Simulation summary

## Fm-3m Au(100) on P63mc CdSe(10-10), fit 4
r2SCAN+rVV10 results
minimum distance across the interface d_min: 2.56 angstrom
interface dipole: 0.125 eV

## Au (111)/BaMg2P2 (10-11) interface, lattice match 4
r2SCAN+rVV10 results
minimum distance across the interface d_min: 2.47 angstrom
interface dipole: 2.38 eV

## Ti (0001)/SrO2 (001) interface
r2SCAN+rVV10 results
minimum distance across the interface d_min: 1.87 angstrom
interface dipole: 1.83 eV

## cubic C (111)/CuGaO2 (01-12) interface
r2SCAN+rVV10 results
minimum distance across the interface d_min: 1.42 angstrom